Simulation summary

[rev-vdW-DF2 with spin-orbit coupling] 5-layer stack of H-MoTe2 in AbA CaC BcB CaC AbA stacking, stacking sequence read from the bottom up, capital letters denote anions (remark: not checked against measurements): ΔV (electrostatic potential averaged over atomic sites, layer 2 − layer 1, counted from the bottom) = 65.3 mV, ΔV (electrostatic potential averaged over atomic sites, layer 3 − layer 2, counted from the bottom) = 56.2 mV, ΔV (electrostatic potential averaged over atomic sites, layer 4 − layer 3, counted from the bottom) = -56.2 mV, ΔV (electrostatic potential averaged over atomic sites, layer 5 − layer 4, counted from the bottom) = -65.3 mV
[HSE06-D3(BJ)//r2SCAN+rVV10] otherwise clean GaAs(111)B-2×2, reaction C(CH3)3* → H* + CH2C(CH3)2(g) (β-hydride elimination; the group's β H atom goes to the As atom that bore the alkyl) at two atoms of one trimer (As-C(CH3)3 and bare As), 1.66 nm² cell (remark: not checked against measurements; other bonds change too): Ea (relative to the path's starting point) = 1.44 eV, reverse barrier from the adsorbed products = 0.59 eV
[transition-state theory on rev-vdW-DF2//r2SCAN+rVV10] otherwise clean Si(111)-2×2 with adatoms, reaction F* + H* → HF(g) (recombinative desorption) at an adatom and the nearest rest atom (Ge-F and Ge-H), 1.54 nm² cell (remark: r2SCAN+rVV10 missed its lab check on barriers): log10 of the rate coefficient for crossing the barrier, in s⁻¹, at 400 °C = 1.0, log10 of the rate coefficient for crossing the barrier, in s⁻¹, at 600 °C = 3.8, log10 of the rate coefficient for crossing the barrier, in s⁻¹, at 800 °C = 5.6, log10 of the rate coefficient for crossing the barrier, in s⁻¹, at 1000 °C = 6.9
[r2SCAN on HSE06 geometries] wurtzite AlN, zinc dopant on an aluminum site paired with an yttrium dopant on an aluminum site, charge +1, spin 1, about C1 symmetry, nucleus: N with 3 Al at 1.86 to 1.90 Å and 1 Zn at 1.93 Å, 2.95 Å from the atom with the most spin: ¹⁴N NQCC = 1.86 MHz, N↑ − N↓ in the atom's Voronoi cell = 0.208 electrons